Simulation summary

HSE06 ΔSCF on r2SCAN+rVV10 geometries gives a surface Hf atom (bonded to 4 F and 4 O; 2.2 Å below the adsorbate-free surface's top heavy atom) beside intact adsorbed SiH2(NHtBu)2 on fluorinated monoclinic HfO2(-111), with 18.3 F per nm² (coverage 0.76 per nm²) (remark: its lab check passed, but had no case like this; the surface is metastable, as it has a lower form; its calibration, in a metal, may not carry over; a bond of the surface opens; less sure, as electrons probably drifted into a level that the hole pulls down; less sure for a transition metal in a compound) a Hf 4f7/2 core ionization energy (relative to the vacuum level of the surface with no adsorbate, calibrated using one experimental peak) of 24.92 eV.